Computed values

Task: estimate the PBE0-D3(BJ)//ωB97X-D3(BJ) result for gaseous V(CH3NCH2)(N(CH3)2)3 (remark: a ground state's spin is unsure).
Answer: E(singlet) − E(triplet) 7.2 kJ mol⁻¹